{"formula": "NiBa3ON2", "sg": "P4/mmm", "xc": "DFT-r2SCAN", "highest phonon frequency [cm-1]": 796, "highest longitudinal phonon frequency at gamma [cm-1]": 790, "mean phonon frequency [cm-1]": 206, "Debye temperature of the mean phonon frequency [K]": 396, "widest phonon gap [cm-1]": 338, "zero point energy [meV/atom]": 38.4}
{"formula": "Ga8SbAs7", "sg": "F-43m", "xc": "DFT-r2SCAN", "highest phonon frequency [cm-1]": 278, "highest longitudinal phonon frequency at gamma [cm-1]": 278, "mean phonon frequency [cm-1]": 176, "Debye temperature of the mean phonon frequency [K]": 338, "widest phonon gap [cm-1]": 0, "zero point energy [meV/atom]": 32.7}
{"formula": "Sr5Sb3", "sg": "P63/mcm", "xc": "r²SCAN+rVV10", "remark": "may be too low, without LO-TO splitting", "highest phonon frequency [cm-1]": 168}
{"formula": "AgHgF4", "sg": "I4/mcm", "xc": "DFT-r2SCAN", "highest phonon frequency [cm-1]": 472, "highest longitudinal phonon frequency at gamma [cm-1]": 446, "mean phonon frequency [cm-1]": 206, "Debye temperature of the mean phonon frequency [K]": 394, "widest phonon gap [cm-1]": 0, "zero point energy [meV/atom]": 38.2}
{"formula": "barium bromapatite (Ba5P3O12Br)", "xc": "DFT-r2SCAN", "highest phonon frequency [cm-1]": 1073, "highest longitudinal phonon frequency at gamma [cm-1]": 1073, "mean phonon frequency [cm-1]": 382, "Debye temperature of the mean phonon frequency [K]": 734, "widest phonon gap [cm-1]": 342, "zero point energy [meV/atom]": 71.1}
{"formula": "Cr2Hf", "sg": "Fd-3m", "xc": "DFT-r2SCAN", "highest phonon frequency [cm-1]": 332, "mean phonon frequency [cm-1]": 181, "Debye temperature of the mean phonon frequency [K]": 347, "widest phonon gap [cm-1]": 9, "zero point energy [meV/atom]": 33.6, "isochoric specific heat at 298 K [J/(g K)]": 0.247}
{"formula": "RuGa3", "sg": "P42/mnm", "xc": "DFT-r2SCAN", "highest phonon frequency [cm-1]": 345, "highest longitudinal phonon frequency at gamma [cm-1]": 345, "mean phonon frequency [cm-1]": 170, "Debye temperature of the mean phonon frequency [K]": 326, "widest phonon gap [cm-1]": 0, "zero point energy [meV/atom]": 31.6}
{"formula": "CrMgF4", "sg": "C2/c", "xc": "r²SCAN+U", "highest phonon frequency [cm-1]": 631, "highest longitudinal phonon frequency at gamma [cm-1]": 631, "mean phonon frequency [cm-1]": 297, "Debye temperature of the mean phonon frequency [K]": 569, "widest phonon gap [cm-1]": 0, "zero point energy [meV/atom]": 55.2}
{"formula": "SrRh2Se4O12", "sg": "P2/m", "xc": "DFT-r2SCAN", "highest phonon frequency [cm-1]": 847, "mean phonon frequency [cm-1]": 369, "Debye temperature of the mean phonon frequency [K]": 708, "widest phonon gap [cm-1]": 63, "zero point energy [meV/atom]": 68.7, "isochoric specific heat at 298 K [J/(g K)]": 0.443}
{"formula": "γ-Y2Si2O7", "xc": "DFT-r2SCAN", "highest phonon frequency [cm-1]": 1151, "highest longitudinal phonon frequency at gamma [cm-1]": 1151, "mean phonon frequency [cm-1]": 451, "Debye temperature of the mean phonon frequency [K]": 865, "widest phonon gap [cm-1]": 163, "zero point energy [meV/atom]": 83.9}
{"formula": "Al2GeSe", "sg": "I-42d", "xc": "DFT-r2SCAN", "highest phonon frequency [cm-1]": 414, "highest longitudinal phonon frequency at gamma [cm-1]": 414, "mean phonon frequency [cm-1]": 218, "Debye temperature of the mean phonon frequency [K]": 418, "widest phonon gap [cm-1]": 42, "zero point energy [meV/atom]": 40.5}
{"formula": "KSbP2O8", "sg": "R-3", "xc": "DFT-r2SCAN", "highest phonon frequency [cm-1]": 1289, "highest longitudinal phonon frequency at gamma [cm-1]": 1289, "mean phonon frequency [cm-1]": 479, "Debye temperature of the mean phonon frequency [K]": 918, "widest phonon gap [cm-1]": 248, "zero point energy [meV/atom]": 89.0}
{"formula": "In2TeS2", "sg": "I41md", "xc": "r²SCAN+rVV10", "highest phonon frequency [cm-1]": 349, "mean phonon frequency [cm-1]": 166, "Debye temperature of the mean phonon frequency [K]": 319, "widest phonon gap [cm-1]": 48, "zero point energy [meV/atom]": 31.0, "isochoric specific heat at 298 K [J/(g K)]": 0.275}
{"formula": "MgTi2O5", "sg": "C2/c", "xc": "DFT-r2SCAN", "highest phonon frequency [cm-1]": 891, "highest longitudinal phonon frequency at gamma [cm-1]": 890, "mean phonon frequency [cm-1]": 398, "Debye temperature of the mean phonon frequency [K]": 764, "widest phonon gap [cm-1]": 0, "zero point energy [meV/atom]": 74.1}
{"formula": "Sb2OSeS", "sg": "C2/m", "xc": "r²SCAN+rVV10", "highest phonon frequency [cm-1]": 649, "highest longitudinal phonon frequency at gamma [cm-1]": 621}
{"formula": "TaGa3Sr3Si2O14", "sg": "P321", "xc": "DFT-r2SCAN", "highest phonon frequency [cm-1]": 1037, "highest longitudinal phonon frequency at gamma [cm-1]": 1034, "mean phonon frequency [cm-1]": 396, "Debye temperature of the mean phonon frequency [K]": 760, "widest phonon gap [cm-1]": 84, "zero point energy [meV/atom]": 73.6}